r2SCAN meta-GGA gives the point defect O_B in AlB2-type TiB₂ (P6/mmm) (1 out of 16) a lattice parameter along the a axis of 3.041 angstrom, a lattice parameter c of 3.237 angstrom, a ⟨dNN⟩ (dopant site, 3-fold coordination) of 1.784 angstrom and a relative change in volume per atom of 1.841 %.

r²SCAN+rVV10 predicts that Ag₃Nb₄ (P6/mmm) has a theoretical bandgap energy of 0.00 eV.

HSE12 predicts that a (110)-oriented CuHf₃C surface (Cmcm) (9.5 Å thin film) has a vacuum work function of 3.19 eV.

CAM-B3LYP predicts that the point defect N_O (site 2 of 3) in V₂BaO₆ (C2/m) (1 out of 36) has a theoretical electronic gap between occupied and empty levels of 5.892 eV, a M_tot per cell of 1 μ_B and a highest spin moment of any atom of 0.595 μ_B.

EV93 predicts that the point defect V_Al⁰ in AlGaCu₄TiSc (P4/mmm) (supercell of 32 atoms) has a DOS within ~0.4 eV of EF of 0.387 states/eV per atom.

PET-OMAD-S (machine-learned potential) gives the point defect Pt_Ir in Ir₃Ru₃V₂ (P6̄m2) (1 out of 9) a substitution energy E_sub of 0.02 eV.

DFT (PBEsol) predicts that the point defect Pd_Ir (next to 12 Ir) in Ir₇Cr (Fm3̄m) (1 out of 28) has a lattice parameter along the a axis of 7.614 angstrom, a ⟨dNN⟩ (dopant site, 12-fold coordination) of 2.713 angstrom and a relative change in volume per atom of 0.046 %.

r2SCAN meta-GGA predicts that Cu substituting for Zn in SrLa3Zn2 (P4/mmm) (1 in 8) (remark: doubtful: the cells may be in different spin or electronic states, so their differences needn't come from the stated change) has a lattice parameter along the a axis of 3.824 angstrom, a lattice parameter c of 13.53 angstrom, a ⟨dNN⟩ (dopant site, 13-fold coordination) of 3.433 angstrom and a relative change in volume per atom of -0.446 %.

r²SCAN+D3(BJ)-ATM predicts that the point defect Zrᵢ⁰ in Ti₄ZrS₁₀ (P3̄m1) (supercell of 45 atoms) has a theoretical electronic gap between occupied and empty levels of 0.000 eV.

DFT (PBEsol) gives the (10-10) surface of La2PdAl6 (P-3m1) (5.2 Å film) a surface formation energy of 1.10 J/m^2.

SevenNet-l3i5 (machine-learned potential) gives the point defect Te_S⁰ in GaInSTe (P6̄m2) (32-atom supercell, referenced to the pure elements) (remark: doubtful: it includes the strain energy of another functional's geometry) a defect formation enthalpy ΔHf of 0.32 eV.

r2SCAN meta-GGA gives the point defect V_Al⁰ (next to 4 Ag and 6 Al) in Al₇Ag₅Y (C2) (26-atom supercell, referenced to the pure elements) a defect formation enthalpy ΔHf of 0.58 eV.